| crystal | case | theory | remark | result |
|---|---|---|---|---|
| α-cristobalite SiO2(101) surface with 4.9 NH2/nm² | band of the symmetric N-H stretch of hydrogen-bonded NH2 bonded to Si (one mode per cell) at the reacting site after the step N-H* + Hf(NEtMe)4 → N-Hf(NEtMe)3* + HNEtMe, 1.6 nm² surface cell | r2SCAN+rVV10 | one of several forms of this termination; the product may have lower forms | average bond length for the stretching mode 1.014 Å; Cartesian harmonic force constant k coupling the two atoms along their bond 40.3 eV/Å²; HB length (H...N) 2.16 Å |
| clean Si(100)-p(2×2) with buckled dimers | band of the symmetric C-H stretch of CH3 bonded to Si (3 modes per cell) at the reacting site after the step SiMe3(NMe2) → SiMe3* + NMe2*, 1.2 nm² surface cell | PBEsol | the product may have lower forms | average bond length for the stretching mode 1.105 Å |
| β-Si3N4(0001) with NH2 and NH coverages of 6.0 and 6.0 nm⁻² | band of the C-H stretch of CH3 bonded to N (mixed with the symmetric C-H stretch of CH2 bonded to C and N; the 4th highest in wavenumber of 4 such; 2 modes per cell) at the reacting site after the step N-H* + Hf(NEtMe)4 → N-Hf(NEtMe)3* + HNEtMe, 1.5 nm² surface cell | r2SCAN+rVV10 | the product may have lower forms | average bond length for the stretching mode 1.105 Å; Cartesian harmonic force constant k coupling the two atoms along their bond 26.3 eV/Å²; assigned motion's contribution to the vibrational band 77 % |